First-principles data

crystal  symmetry  case  theory  remark  result  lab value
NbCo2Cu (110) surface  Fm-3m, No. 225  d_slab = 8.2 Å  HSE06 hybrid DFT  doubtful: it includes the strain energy of another functional's geometry  specific surface energy 2.7 J/m²  -
SnTeS4  -  sheet  r2SCAN+rVV10  -  ionisation energy 6.2 eV  -
ZrNb3O6  R-3, No. 148  substitutional vanadium impurity at the zirconium site, 1 in every 4 substituted  MS0  doubtful: the moment doesn't fit the electron count, so bands are partly filled on this k-mesh  M_tot per cell 1.222 Bohr magnetons; maximum local spin moment 1.788 Bohr magnetons  -
3R-silver indium oxide  -  substitutional palladium impurity at the indium site, 1 in every 7 substituted  r2SCAN meta-GGA  -  M_tot per cell 0.926 Bohr magnetons; maximum local spin moment 0.583 Bohr magnetons  -
Hf2Ti7MnNb2N12  Imma, No. 74  far configuration  HSE06 hybrid DFT  -  M_tot per cell 7.394 Bohr magnetons; maximum local spin moment 4.110 Bohr magnetons  -
Na3AgTe4O14  C2/m, No. 12  -  r2SCAN meta-GGA  -  crystal density 5.519 g/cc; mean nearest-neighbour distance 1.975 Å; a 10.41 Å; unit cell dimension b 10.10 Å; cell length c 7.232 Å; interaxial angle β in the conventional cell 133.9 °  -
Ba5Al6  P-6m2, No. 187  neutral barium vacancy (16-fold site), 33-atom simulation cell, Al-rich chemical potentials  DFT (PBEsol)  -  formation enthalpy 1.1 eV  -
HfNb2TiO8  Pm, No. 6  neutral niobium vacancy (site 2 of 2), simulation box of 24 atoms  r2SCAN meta-GGA  -  electronic DOS in a window of about ±0.4 eV centered on the Fermi energy 0.589 states/eV per atom  -
FeNi2  I4_1/amd, No. 141  -  DFT (PBEsol)  -  ΔEf -0.1 eV per atom  -
Pt2Ni  I41/amd  (001) surface, 17.1 Å film  SevenNet-l3i5 (machine-learned potential)  -  specific surface energy 2.2 J/m²  -
ZrNbW2N4  P-6m2  (11-20) surface, 7.3 Å film  r2SCAN meta-GGA  -  mean nearest-neighbour distance 2.084 Å; film thickness measured between the outermost atomic centers 6.140 Å; minimum nearest-neighbour distance 1.993 Å  -
orthorhombic LaYO3  Pnma  As substituting for O (4-fold site), 1 in 24  HSE06 hybrid DFT  -  ΔE_sub 7.3 eV  -
Zr3TiTa2Ge4  Amm2, No. 38  -  optB88-vdW  -  computed band gap Eg 0.0 eV  -
Co2PtNi2Al3  Cmmm, No. 65  neutral cobalt vacancy, simulation box of 32 atoms  mBEEF  -  electronic DOS in a window of about ±0.4 eV centered on the Fermi energy 0.517 states/eV per atom; spin polarization near EF -25.73 %; M_tot per cell 9.563 Bohr magnetons; maximum local spin moment 1.328 Bohr magnetons  -
Sc4Al3N7  Cm, No. 8  neutral aluminum vacancy (site 1 of 3), 42-atom supercell, elemental reference states  HSE06 hybrid DFT  doubtful: it includes the strain energy of another functional's geometry  formation enthalpy 9.3 eV  -
Bi2S2Se (100) surface  Immm, No. 71  d_slab = 12.2 Å  HSE06 hybrid DFT  -  mean nearest-neighbour distance 2.571 Å; film thickness measured between the outermost atomic centers 10.75 Å; minimum nearest-neighbour distance 2.495 Å  -
Zr2SeTe2S  Cm, No. 8  -  vdW-DF-cx  doubtful: it includes the strain energy of another functional's geometry  energy of mixing ΔE_mix (reference states: Zr2SeTe3 and Zr2SeS3, both in space group Pm) 4.420 meV/atom  -
Eu2PI (11-20) surface  R-3m, No. 166  d_slab = 8.5 Å  HSE06 hybrid DFT  doubtful  electron affinity χ 2.4 eV  -
strontium tin oxide  Imma, No. 74  -  PBE0  -  computed maximum bandgap in the neighbourhood of the Fermi energy 4.250 eV; computed energy gap between occupied and unoccupied states 4.250 eV  SrSnO3 (Pnma): optical gap = 3.88 eV (298 K, direct allowed, undoped sample, UV-visible absorption)
Y5Ir4In  P4/mmm, No. 123  -  r2SCAN meta-GGA  -  ΔEf -0.8 eV per atom  -
ZrSnS4 (110) surface  Imma, No. 74  d_slab = 5.1 Å  DFT (PBEsol)  -  electron affinity χ 4.8 eV  -
wurtz-stannite Cu2CdSiS4  -  substitutional zirconium impurity at the copper site, 12.5% Zr doping  r2SCAN meta-GGA  -  M_tot per cell 1 Bohr magnetons; maximum local spin moment 0.475 Bohr magnetons  -
NbRh8  I4/mmm, No. 139  -  r2SCAN+SOC  -  average volume per atom 14 Å³ per atom  -
Mg3Y3IrAgCu  P3, No. 143  neutral copper antisite on the magnesium site, simulation box of 27 atoms  r2SCAN+SOC  -  electronic DOS in a window of about ±0.4 eV centered on the Fermi energy 0.693 states/eV per atom  -